Computed values

When La3Cd on amorphous SiO2 is calculated with r2SCAN with HSE06 band edges (remark: a learned potential made the glass; doubtful), the hole barrier is 6.09 eV.
We ran DFT-r2SCAN on TeTi in P6$_{3}$/mmc, no. 194 and found that its energy of formation is -0.8 eV/atom.
We ran HSE06 + spin-orbit coupling on the ZnCdSe (Zn fraction 0.1875)/Zn$_{0.625}$Mg$_{0.375}$S$_{0.1875}$Se$_{0.8125}$ heterojunction on a (001) InP substrate and found that its electron barrier from the first layer into the second is 0.797 eV, its hole barrier from the first layer into the second is 0.324 eV, its calculated first layer's gap is 1.46 eV and its calculated second layer's gap is 2.58 eV.
When P63/mmc Hf(0001) on P-4m2 HgCdTe2(001) [zincblende (100)] is calculated with r2SCAN+rVV10 (remark: this method failed a lab check: work of separation), the work of separation is 2.12 J/m².
We ran DFT-r2SCAN on Eu in contact with InAlAs$_{2}$(110) and found that its interface energy is -3.15 J/m².
We ran r2SCAN+rVV10 with HSE06 band edges on FeF$_{2}$(110) with a MnF$_{2}$(110) overlayer and found that its valence offset (film less substrate) is -1.79 eV and its conduction offset (film less substrate) is -0.680 eV.
We ran r2SCAN+rVV10 with HSE06 band edges on a film of Au(100) on Rh$_{2}$S$_{3}$(100) (remark: this method failed a lab check: a barrier's change between two metals on one substrate) and found that its electron barrier is 0.555 eV and its hole barrier is 0.590 eV.
When Gd$_{3}$Si$_{5}$ in contact with Ga$_{2}$AsSb(001) is calculated with DFT-r2SCAN, the interface energy is 0.668 J/m².
When ZrNI/HfSeS bilayer is calculated with HSE06 with r2SCAN's spin-orbit shift, the calculated lower sheet's gap is 1.41 eV and the calculated upper sheet's gap is 1.17 eV.
We ran r2SCAN+rVV10 with HSE06 band edges on CaSe(100) with a GaSb(100) overlayer, lattice match 2 and found that its valence offset (film less substrate) is 1.96 eV and its conduction offset (film less substrate) is -0.272 eV.
When BiITe/MoTe$_{2}$ bilayer is calculated with r2SCAN+rVV10 with HSE06 band edges, the electron barrier from the lower sheet into the upper is -0.878 eV.
When a film of Nb(110) on SiC$_{2}$N$_{4}$(110) is calculated with r2SCAN+rVV10 with HSE06 band edges (remark: this method failed a lab check: a barrier's change between two metals on one substrate), the electron barrier is 2.66 eV and the hole barrier is 2.91 eV.
When Pt$_{2}$Te$_{3}$(0001) on top of bcc W(110) is calculated with r2SCAN+rVV10, the work of separation is 1.95 J/m², the shortest distance across is 2.69 Å and the contact potential is -0.286 eV.
When I-4 ZnIn2Se4(001) on Pm-3m SrZrO3(100), fit 2 is calculated with r2SCAN+rVV10 with HSE06 band edges, the valence offset (film less substrate) is 1.56 eV and the conduction offset (film less substrate) is -1.47 eV.
We ran r2SCAN+rVV10 on Im-3m Ta(111) on P63/mmc Ru(0001) and found that its work of separation is 5.13 J/m², its shortest distance across is 2.49 Å and its contact potential is -1.18 eV.
When the InGaSb (In fraction 0.25)/In$_{0.0625}$Ga$_{0.9375}$As$_{0.5}$Sb$_{0.5}$ heterojunction on a (001) In$_{0.8125}$Al$_{0.1875}$As substrate is calculated with HSE06 + spin-orbit coupling, the calculated first layer's gap is 0.455 eV.
We ran r2SCAN+rVV10 with HSE06 band edges on a film of SrPd$_{2}$(110) on SiC(110) [F-43m] (remark: this method failed a lab check: a barrier's change between two metals on one substrate) and found that its electron barrier is 0.824 eV and its hole barrier is 1.40 eV.
We ran r2SCAN+rVV10 on Ba$_{2}$ZrS$_{4}$(001) on top of trigonal SiO$_{2}$(10-11), lattice match 2 and found that its shortest distance across is 2.07 Å.
When R-3m MoB2(10-14) on Fm-3m Al(100) is calculated with r2SCAN+rVV10, the work of separation is 2.70 J/m², the shortest distance across is 2.25 Å and the contact potential is 0.533 eV.
When Pm-3m TmTl(111) on I-42m Cu2CdGeTe4(001) is calculated with r2SCAN+rVV10, the shortest distance across is 2.61 Å and the interface dipole is -1.77 eV.
We ran r2SCAN+rVV10 on Nb$_{3}$Se$_{4}$(11-20) on top of Cu(110), lattice match 3 and found that its work of separation is 1.34 J/m², its shortest distance across is 2.23 Å and its contact potential is 0.144 eV.
When SnO(001) on top of BaTe(100) is calculated with r2SCAN+rVV10, the work of separation is 0.281 J/m², the shortest distance across is 3.72 Å and the interface dipole is 0.144 eV.
We ran HSE06 with r2SCAN's spin-orbit shift on SnS/MoS$_{2}$ bilayer and found that its calculated lower sheet's gap is 2.07 eV and its calculated upper sheet's gap is 2.13 eV.
We ran r2SCAN+rVV10 on CrSb(10-10) on top of Au(100) and found that its work of separation is 1.95 J/m², its shortest distance across is 2.61 Å and its contact potential is -0.149 eV.
We ran r2SCAN+rVV10 with HSE06 band edges on a film of Au(111) on PbI$_{2}$(0001) (remark: this method failed a lab check: a barrier's change between two metals on one substrate) and found that its electron barrier is 0.0708 eV and its hole barrier is 2.13 eV.
When Sr$_{3}$Ti$_{2}$O$_{7}$(001) with a SrBi$_{2}$Ta$_{2}$O$_{9}$(100) overlayer is calculated with r2SCAN+rVV10 with HSE06 band edges, the valence offset (film less substrate) is -0.609 eV and the conduction offset (film less substrate) is -0.326 eV.
We ran r2SCAN+rVV10 on TiN(100) on top of Hf$_{3}$Al$_{3}$C$_{5}$(0001) and found that its work of separation is 2.03 J/m², its shortest distance across is 1.95 Å and its contact potential is -0.510 eV.
When Ge$_{3}$Hf$_{5}$ in P6$_{3}$/mcm, no. 193 is calculated with DFT-r2SCAN, the density is 12.20 g/cm³, the energy above competing phases is 7 meV/atom, the cohesive energy is 6.22 eV/atom and the states at Fermi level is 0.37 per eV per atom.
We ran r2SCAN+rVV10 on YBO$_{3}$(100) on top of cubic GeTe(100) and found that its work of separation is 0.845 J/m², its shortest distance across is 1.96 Å and its interface dipole is -1.26 eV.
We ran r2SCAN+rVV10 with HSE06 band edges on a film of Co$_{2}$FeAl(110) on La$_{2}$Hf$_{2}$O$_{7}$(110) (remark: this method failed a lab check: a barrier's change between two metals on one substrate) and found that its electron barrier is 2.61 eV and its hole barrier is 3.29 eV.
We ran r2SCAN with HSE06 band edges on PtSi on GaSb(110) (remark: this method failed a lab check: a barrier's change between two contacts on one III–V crystal; this method failed a lab check: a barrier's change between two nitrides or other such compounds on Si or Ge) and found that its electron barrier is 0.397 eV and its hole barrier is 0.140 eV.
We ran r2SCAN+rVV10 on TiN(001) on BeO(10−10) (wurtzite structure) and found that its spacing is 2.15 Å.